DFT results

Ba-Sr-Pt-Zn compound BaSrPtZn (R3m), substitutional Mg on the Sr site (Mg_Sr), 1 in 7; PBEsol; substitutional energy 0.70 eV
Cd4Zn4Se7Te (P3m1), substitutional In on the Cd site (In_Cd) (site 3 of 4), 1 in 12; PBEsol; substitutional energy 0.86 eV